First-principles data

compound	symmetry	system	method	result
GePb10C	P3m1	-	BEEF-vdW	average DOS within approximately ±0.4 eV of the Fermi level 0.454 states/eV per atom
HfV2Al4	I4/mmm	-	r2SCAN-L	average DOS within approximately ±0.4 eV of the Fermi level 0.566 states/eV per atom
Ge13C	I-4m2	-	GGA-PBEsol	average DOS within approximately ±0.4 eV of the Fermi level 0.107 states/eV per atom
WVMoCr	P4mm	-	GGA-PBEsol	average DOS within approximately ±0.4 eV of the Fermi level 0.576 states/eV per atom; max. Γ phonon freq. (computed cell) 334.8 1/cm; enthalpy of mixing ΔH_mix from the P4mm end members WMo2Cr and WV2Cr -45.41 meV/atom
MgLaScPt2	F222	-	HSE	average DOS within approximately ±0.4 eV of the Fermi level 0.558 states/eV per atom
L10 ZnPt	P4/mmm	on the lattice of MnPt	WC	average DOS within approximately ±0.4 eV of the Fermi level 0.252 states/eV per atom
BaSrIn2N2	Imma	-	GGA-PBEsol	average DOS within approximately ±0.4 eV of the Fermi level 0.215 states/eV per atom
Ca3TaO4	P2/c	-	HSE	average DOS within approximately ±0.4 eV of the Fermi level 0.090 states/eV per atom
SnGe2Si	Pmm2	-	DFT-LDA	average DOS within approximately ±0.4 eV of the Fermi level 0.046 states/eV per atom; max. Γ phonon freq. (computed cell) 371.0 1/cm
Pb3Si4	R-3m	on the lattice of Sn3Si4	r²SCAN	average DOS within approximately ±0.4 eV of the Fermi level 0.102 states/eV per atom
Sc3SiSe2	Immm	-	WC	average DOS within approximately ±0.4 eV of the Fermi level 0.377 states/eV per atom
Y2SiTe	C2/m	-	LDA (VWN)	average DOS within approximately ±0.4 eV of the Fermi level 0.336 states/eV per atom
Hf3NiIr2Cu3Al3	Imm2	-	r²SCAN	average DOS within approximately ±0.4 eV of the Fermi level 0.475 states/eV per atom; max. Γ phonon freq. (computed cell) 307.5 1/cm; enthalpy of mixing ΔH_mix from the F-43m end members HfIrCuAl and HfNiCuAl 2.935 meV/atom
WPt2Cu	Cmmm	-	r²SCAN	average DOS within approximately ±0.4 eV of the Fermi level 0.475 states/eV per atom
FeCoGe4	Cmmm	-	HSE	average DOS within approximately ±0.4 eV of the Fermi level 0.165 states/eV per atom; spin polarisation of the electronic states near the Fermi level 31.85 %; maximum spin magnetic moment on a single atom 1.721 μB
TiVRhPt	Pmmm	-	DFT-LDA	average DOS within approximately ±0.4 eV of the Fermi level 1.119 states/eV per atom; max. Γ phonon freq. (computed cell) 300.2 1/cm